Calculated properties

crystal, space group, system, theory, G0W0-corrected r2SCAN minimum direct band gap [eV], energy of the minimum direct gap above Eg in r²SCAN-based G₀W₀ [eV]
BaBeF4, I41/a, start: r²SCAN, G0W0 from r2SCAN, 12.04, 0.10
LuOI, Pmmn, -, G0W0 from r2SCAN, 5.67, 0.24